First-principles data

1. HfTi5N5 (space group C2/m), dilute Zn solute: DFT-r2SCAN heat of solution of Zn on N's site 3.90 eV, heat of solution of Zn on N's site at saturation 4.20 eV, change of volume by one atom of Zn on N's site 13.1 Å³